Calculated properties

Pd5InS (P4/mmm) / r2SCAN meta-GGA / resistivity at 300 K 40.8 μΩ cm
LaNiZn (P-62m) / r2SCAN meta-GGA / resistivity at 300 K 72.5 μΩ cm